Calculated properties

1. Ti2NbMoSe8 [Cm], +1% biaxial strain in the (100) plane: PBEsol+DMFT maximum PM-phase persistent d-shell moment 0.450 Bohr magnetons, maximum instantaneous local moment of a d shell 1.845 Bohr magnetons, ratio of the quasiparticle effective mass to the band mass 1.252
2. Bi2Se3O10 [C2/c]: MACE-MPA-0 (machine-learned potential) E_f -1.13 eV/atom
3. V2Cu3Ni3 [Pmmm], +3.6% uniaxial strain along [010]: PBEsol+SOC density of states within about 0.2 eV of the Fermi energy 1.253 states/eV per atom, maximum site-projected spin moment 1.586 Bohr magnetons, maximum absolute site-resolved orbital moment m_orb 0.016 Bohr magnetons
4. TiSnZrS3Se3 [R3]: SevenNet-l3i5+D3(BJ) (machine-learned potential) elastic modulus C44 12.46 GPa, Voigt-Reuss-Hill Poisson ratio ν_VRH 0.270
5. C2Cl3N [P21/c], at 1.5 GPa: evGW0@PBEsol calculated band gap E_g 7.60 eV
6. Zr3Pt2NiSi3 [P3m1]: PET-OMat-S (machine-learned potential) lowest q = 0 optical phonon frequency ν_opt (minus sign if imaginary) 74.36 cm^-1
7. Mn2RhSe4 [C2/m], spins parallel: AM05 maximum site-projected spin moment 3.275 Bohr magnetons
8. MnNi5Al [P4/mmm]: r2SCAN (remark: not the ground state) density of states within about 0.4 eV of the Fermi energy 0.932 states/eV per atom, spin polarization near E_F -21.63 %, maximum site-projected spin moment 3.602 Bohr magnetons
9. C6H5BrN2 [P-1], at 1 GPa: HSE06+D3 (remark: doubtful) direction-averaged hole mass m_h (harmonic mean) 3.729 m₀
10. bismuth oxysulfide [Pnnm], +1.5% biaxial strain in the (100) plane: HSE06 calculated minimum direct energy gap 2.067 eV
11. Mn3P [Cmcm], -2.4% uniaxial strain along [010], other dimensions held: MACE-MPA-0 (machine-learned potential) strain energy E_s 7.039 meV atom⁻¹, stress along the uniaxial loading direction (positive for tension) -8.363 GPa
12. InAlS3 [P63/mmc], +1% biaxial strain in the (10-10) plane: PBEsol (remark: doubtful) direction-averaged optical dielectric constant 7.686, zero-frequency electronic refractive index (directional average) 2.772
13. SrCa3Ir2Ag2N2 [Pmna]: PBEsol mean atomic volume 19.5 A^3/atom
14. Cr2Fe5Ni [I4/mmm]: r2SCAN (remark: doubtful) ρ 7.784 g cm⁻³, average distance from each atom to its closest neighbor 2.530 angstrom, unit-cell parameter a 5.061 angstrom, cell parameter along the c axis 7.362 angstrom, ⟨d⟩ from the Fe site to its 12 NNs 2.555 angstrom
15. Co5Ni2 [C2/m]: PBEsol density of states within about 0.2 eV of the Fermi energy 1.002 states/eV per atom, spin polarization near E_F -69.95 %, maximum site-projected spin moment 1.628 Bohr magnetons
16. Ga3AlSe2S2 [P3m1], -1.2% uniaxial strain along [1-100]: r2SCAN+D3(BJ) direction-averaged hole mass m_h (harmonic mean) 0.465 m₀, strain energy E_s 1.130 meV atom⁻¹, stress along the uniaxial loading direction (positive for tension) -1.229 GPa